Calculated properties

r2SCAN+rVV10 gives AuBi [Fm-3m] a reflectivity at 450 nm of 83 %, a reflectivity at 550 nm of 80 %, a reflectivity at 633 nm of 78 % and a reflectivity at 650 nm of 76 %.
r2SCAN+U predicts that holmium manganite [P6_3cm] has a m_e* (DOS) of 1.0 m_e, a N_c at room temperature of 2.6e+19 per cm³, a splitting between the lowest CB and the next like-spin CB of 0.00 eV, an energy of the opposite-spin conduction band minimum above the CBM of 0.61 eV, an effective mass (holes) of 6.2 m_e and a valence-band density-of-states effective mass of 5.6 m_e.